DFT-r2SCAN gives Sr3O2(AsO4) (space group Cmc21) a formation energy of -2.47 eV per atom.

DFT-r2SCAN gives Zr2GeTe (space group R3m) a permittivity at 633 nm (ε1) of 6.1 and a permittivity at 633 nm (ε2) of 17.